Computed values

r²SCAN+rVV10 predicts that SmPSe4 [P-1] has a hole mass (at 10° from the normal to the ac plane) of 0.97 m_e, a hole mass (at 22° from c) of 1.7 m_e and a hole mass (at 20° from the normal to the bc plane) of 7.8 m_e.

r²SCAN+U gives Ca2WMoO6 [P21/c] a hole mass (normal to the ab plane) of 2.5 m_e, a hole mass (along b) of 6.5 m_e and a hole mass (along a) of 7.1 m_e.

r²SCAN+rVV10 predicts that tetragonal NaPuCl4 [P4/mmm, #123] has a hole mass (in the ab plane) of 2.6 m_e.

r²SCAN+U gives h-YFeO3 [P63cm, #185] a hole mass (in the ab plane) of 5.1 m_e and a hole mass (along c) of 3.1 m_e.

r²SCAN+rVV10 gives triclinic C8H6ClF3N2O4 [P-1, #2] a hole mass (along a) of 3.6 m_e and a hole mass (at 8° from c) of 14 m_e.

r²SCAN+rVV10 gives KAg2RhCl6 [R-3] a hole mass (in the ab plane) of 2.9 m_e.

r²SCAN predicts that Ac2H4Se [R-3m] has a hole mass (in the ab plane) of 0.49 m_e and a hole mass (along c) of 7.2 m_e.

r²SCAN+U predicts that V2O4F [Cc] has a hole mass (along b) of 20 m_e and a hole mass (at 8° from a) of 27 m_e.

r²SCAN gives triclinic BaP8 [P-1, #2] a hole mass (at 38° from the normal to the ab plane) of 0.50 m_e, a hole mass (at 24° from a) of 1.0 m_e and a hole mass (at 31° from the normal to the ac plane) of 2.5 m_e.

r²SCAN+U gives orthorhombic NiV2O6 [Amm2, #38] a hole mass (along a) of 4.7 m_e, a hole mass (along b) of 7.0 m_e and a hole mass (along c) of 34 m_e.

r²SCAN gives BaV8O21 [P-1] a hole mass (at 12° from a) of 2.3 m_e and a hole mass (at 12° from the normal to the ac plane) of 13 m_e.

r²SCAN+U+rVV10 gives MnGa2Br4Cl4 [C2/m] a hole mass (at 27° from the normal to the ab plane) of 8.7 m_e, a hole mass (along [10−1]) of 21 m_e and a hole mass (along b) of 41 m_e.